oxygen-vacancy–nitrogen complex near the interface of an amorphous HfO$_2$ film on amorphous InGaZn$_4$O$_7$, 0.2 Å from interface 1 on the amorphous HfO$_2$ side by r2SCAN (remark: one site in one model; the defect moves or rebonds away from this site; a lower structure may be missing; includes a wider rearrangement of the stack; not checked against measurements) -> dissociation energy for release of a free N atom, defect charge q = +2 in both initial and final states 0.37 eV, binding energy with respect to atomic N (positive = exothermic binding) at E$_F$ = E$_V$ of amorphous InGaZn$_4$O$_7$ 0.93 eV, binding energy with respect to atomic N (positive = exothermic binding) at E$_F$ = E$_V$ + E$_g$/2 of amorphous InGaZn$_4$O$_7$ 0.37 eV
oxygen-vacancy–nitrogen complex near the interface of an amorphous Al$_2$O$_3$ film on amorphous InGaZnO$_4$, 2.5 Å from interface 2 on the amorphous InGaZnO$_4$ side by r2SCAN (remark: one site in one model; a nearby site is lower; a lower state of another sort isn't counted; a lower structure may be missing; includes a wider rearrangement of the stack; not checked against measurements) -> dissociation energy for release of a free N atom, defect charge q = +2 in both initial and final states 3.99 eV, binding energy with respect to atomic N (positive = exothermic binding) at E$_F$ = E$_V$ + E$_g$/2 of amorphous InGaZnO$_4$ 3.99 eV
oxygen-vacancy–nitrogen complex near the interface of an amorphous Al$_2$O$_3$ film on amorphous InGaZn$_4$O$_7$, 2.2 Å from interface 1 on the amorphous InGaZn$_4$O$_7$ side by HSE06 (remark: one site in one model; a lower structure may be missing; includes a wider rearrangement of the stack; not checked against measurements) -> dissociation energy for release of a free N atom, defect charge q = +2 in both initial and final states 3.01 eV, binding energy with respect to atomic N (positive = exothermic binding) at E$_F$ = E$_V$ + E$_g$/2 of amorphous InGaZn$_4$O$_7$ 3.01 eV
oxygen-vacancy–nitrogen complex near the interface of an amorphous Al$_2$O$_3$ film on amorphous InGa$_3$Zn$_2$O$_8$, 2.6 Å from interface 1 on the amorphous InGa$_3$Zn$_2$O$_8$ side by HISS (remark: one site in one model; includes a wider rearrangement of the stack; a lower structure may be missing; not checked against measurements) -> dissociation energy for release of a free N atom, defect charge q = +2 in both initial and final states 2.64 eV, binding energy with respect to atomic N (positive = exothermic binding) at E$_F$ = E$_V$ of amorphous InGa$_3$Zn$_2$O$_8$ 2.64 eV, binding energy with respect to atomic N (positive = exothermic binding) at E$_F$ = E$_V$ + E$_g$/2 of amorphous InGa$_3$Zn$_2$O$_8$ 2.82 eV